| compound | system | method | cell length a [angstrom] | mean distance between the dopant and its 4 nearest neighbours [angstrom] | ΔV/V (per-atom volumes) [%] |
|---|---|---|---|---|---|
| NbO-type tungsten mononitride | O on the N site, 1 in 12 | r²SCAN | 4.102 | 2.116 | 0.085 |